According to r2SCAN+rVV10, K2TaBr6 (P21/c) has a largest atomic moment of 0.61 μB, a magnetisation of 0.04 T and a lead of parallel spins over the best other order of 3 meV per magnetic atom.
According to DFT (r2SCAN), Lu12Ni5Zn2 (Imm2, no. 44) (remark: the magnetic order is undecided) has a net moment of 0.05 μB/atom.
According to r2SCAN+rVV10, KLaGeS4 (P21, no. 4) has a volume of 26.2 Å³/atom.
At the DFT (r2SCAN) level, Ta4CoBe (P4/mcc, no. 124) shows a net moment of 0.00 μB/atom.
According to the RPA on formation and cohesion (on PBEsol's orbitals), Li6GaSi (Cm, no. 8) has a formation energy by the RPA of -0.24 eV per atom and a cohesive energy by the RPA of 2.22 eV per atom.
According to DFT (r2SCAN), WRu2B (Cmcm, no. 63) has a volume of 12.1 Å³/atom.
According to r2SCAN+U, AlCr2VO6 (R3, no. 146) has a shear modulus of 104 GPa and a Young's modulus of 272 GPa.
According to DFT (r2SCAN), LuRh2In (Fm-3m, no. 225) has a shear modulus of 72 GPa and a Young's modulus of 188 GPa.
At the hybrid DFT (HSE06) level, BaBiO2Br (Cmmm, no. 65) shows a calculated least direct gap of 3.77 eV.
At the DFT-PBE level, SiS2 (Fdd2, no. 43) shows a net moment of 0.00 μB/atom.
At the DFT (r2SCAN) level, CdCrF6 (R-3, no. 148) shows a density of 4.34 g/cm³, an energy above competing phases of -38 meV/atom and a cohesive energy of 3.89 eV/atom.
At the DFT (r2SCAN) level, SrRhSi (P4/nmm) (no spin) shows a density of 4.89 g/cm³, a cohesive energy of 4.81 eV/atom and a states at Fermi level of 0.43 per eV per atom.
According to hybrid DFT (HSE06), Rb4ScCr2F12 (I41md, no. 109) has a calculated least direct gap of 4.03 eV and a density of 3.82 g/cm³.
At the DFT (r2SCAN) level, CrAlGe (Fdd2) shows a shear modulus of 68 GPa and a Young's modulus of 161 GPa.
According to DFT (r2SCAN), Be4UN4 (I4/m, no. 87) has a volume of 8.5 Å³/atom.
At the r2SCAN+U+rVV10 level, SrCaFe2O4 (P4/mmm, no. 123) shows an energy of formation of -2.33 eV/atom.